bare (10-10) surface of GaN, etch step (*N)2(*NCl)GaCl → the surface without it + GaCl(g) (GaCl leaving; once the site has reacted with 1 Cl2), 0.99 nm² surface cell / rev-vdW-DF2//r2SCAN+rVV10 (remark: not checked against measurements; it's only for a move to another site; the product is barely a minimum) / reaction energy (to the adsorbed products, before desorption) 3.15 eV
bare Ru(0001), reaction AlEt3 → AlEt2* + Et* (AlEt3 = triethylaluminium) at a full inhibitor layer of (dimethylamino)trimethylsilane (bound by SiMe3(NMe2) → SiC5H14N* + ½ H2; 1.9 per nm²), less one molecule per cell,, 1.57 nm² cell / optB88-vdW//r2SCAN+rVV10 (remark: not checked against measurements; other bonds change too) / adsorbed-product state energy with respect to the isolated reactants -2.34 eV
Si₂H₆(ad) + Cl(ad) → SiH₃SiH₂(ad) + HCl(ad) on PtSi(011) (Si termination, b < a < c) / r2SCAN+rVV10//rev-vdW-DF2 (remark: not checked against measurements) / reaction energy for separately adsorbed reactants and products 0.58 eV
Pd(111) at zero adsorbate coverage, etch step XeF2(g) → F (on 3 Pd) + XeF (on 1 Pd) (XeF2 breaking its Xe-F bond), 1.05 nm² surface cell / rev-vdW-DF2//r2SCAN+rVV10 (remark: not checked against measurements; its electronic state is in doubt) / reaction energy from the separated reactants to the product -1.38 eV